DFT results

compound	system	theory	remark	energy of the transition state with respect to the separated reactants [eV]	ΔE‡ (from the adsorbed state) [eV]	overall energy change of reaction from isolated reactants to isolated products [eV]
amorphous SiO2 with 4.1 OH/nm²	reaction O-H* + MoO2Cl2 → O-MoO2Cl* + HCl at a full inhibitor layer of 1,2,4-triazole (bound by triazole + OH* → C2H2N3* + H2O; 3.4 per nm²), less one molecule per cell,, 1.45 nm² supercell	rev-vdW-DF2//r²SCAN+rVV10	not checked against measurements; one patch of a glass that a learned potential made; the slab has a lower form	-0.03	0.90	0.15